crystal	symmetry	method	result
BaGaAs	Cm	HSE06 hybrid DFT	theoretical least direct gap 1.14 eV; theoretical band gap with spin-orbit coupling 0.55 eV
orthorhombic Sr2PtAuAl4	Amm2	r2SCAN meta-GGA	formation energy -0.73 eV per atom